Compound & Symmetry & Functional & Net magnetic moment [μB per atom] & experiment \\
\hline
LaFeO3 & Pm-3m & HSE06 & 1.00 & LaFeO3 (orthorhombic perovskite, Pnma): saturation moment per atom 0.0088 μB (single crystal, in a saturating field, weak ferromagnetic moment of canted antiferromagnet) \\